Simulation summary

With GGA-PBEsol, we obtain for Ba<sub>2</sub>PbF<sub>6</sub> (Immm) (-0.8% isotropic strain within the (010) plane) (remark: without LO-TO splitting) a maximum zone-center phonon frequency (no LO-TO splitting) of 310 1/cm.

With GFN1-xTB (tight binding), we obtain for In<sub>3</sub>PAs<sub>2</sub> (Pmm2) (remark: without LO-TO splitting) a maximum zone-center phonon frequency (no LO-TO splitting) of 336 1/cm.

With HSE, we obtain for MnFe<sub>2</sub>Pd<sub>3</sub> (P4/mmm) (at the lattice parameters of MnFe<sub>2</sub>Co<sub>3</sub>) (remark: doubtful: the result may have an error that comes from the set-up or the analysis; without LO-TO splitting) a maximum zone-center phonon frequency (no LO-TO splitting) of 346 1/cm.

Calculations on InMoO<sub>4</sub>F (C2/m) with PET-OMAD-S (machine-learned potential) (remark: without LO-TO splitting) yield a maximum zone-center phonon frequency (no LO-TO splitting) of 967 1/cm.

Calculations on TaMoSe<sub>3</sub>Te (P3m1) with r2SCAN+D3(BJ) (remark: without LO-TO splitting) yield a maximum zone-center phonon frequency (no LO-TO splitting) of 313 1/cm.

Calculations on MgCd<sub>3</sub>SeTe<sub>3</sub> (R3m) ([11-20]–[0001] shear strain: +2.4%) with r²SCAN (remark: without LO-TO splitting) yield a maximum zone-center phonon frequency (no LO-TO splitting) of 256 1/cm.

With HSE03, we obtain for Y2AgGa (Amm2) (remark: without LO-TO splitting) a maximum zone-center phonon frequency (no LO-TO splitting) of 180 1/cm.

Calculations on Ta<sub>2</sub>ZrTiN<sub>4</sub> (P3m1) with PET-OMAD-S (machine-learned potential) (remark: without LO-TO splitting) yield a maximum zone-center phonon frequency (no LO-TO splitting) of 680 1/cm.

With r²SCAN, we obtain for Ga<sub>2</sub>AlAs<sub>3</sub> (I-4m2) (-1% isotropic strain within the (001) plane) (remark: without LO-TO splitting) a maximum zone-center phonon frequency (no LO-TO splitting) of 387 1/cm.

Calculations on Sr<sub>2</sub>PdPtP<sub>2</sub> (Pc) with MACE-MPA-0 (machine-learned potential) (remark: without LO-TO splitting) yield a maximum zone-center phonon frequency (no LO-TO splitting) of 276 1/cm.

Calculations on B2 AuMg (Pm-3m) with r²SCAN (remark: without LO-TO splitting) yield a maximum zone-center phonon frequency (no LO-TO splitting) of 200 1/cm.

With HSE, we obtain for VRu<sub>2</sub>Zn (P4/mmm) ([110] axis strained by -1.5%, remaining dimensions unchanged) (remark: without LO-TO splitting) a maximum zone-center phonon frequency (no LO-TO splitting) of 305 1/cm.

With r²SCAN, we obtain for YSc2InN4 (Cmmm) (+1% biaxial strain in the (001) plane) (remark: without LO-TO splitting) a maximum zone-center phonon frequency (no LO-TO splitting) of 623 1/cm.

With r²SCAN, we obtain for HfRuRhGa (F-43m) (+3% isotropic strain within the (001) plane) (remark: without LO-TO splitting) a maximum zone-center phonon frequency (no LO-TO splitting) of 220 1/cm.

Calculations on CuSnS<sub>3</sub> (R-3) (-1.5% axial strain in the [0001] direction) with r2SCAN+D3(BJ) (remark: without LO-TO splitting) yield a maximum zone-center phonon frequency (no LO-TO splitting) of 351 1/cm.

Calculations on CdZn7S6Se2 (P3m1) with r²SCAN (remark: without LO-TO splitting) yield a maximum zone-center phonon frequency (no LO-TO splitting) of 342 1/cm.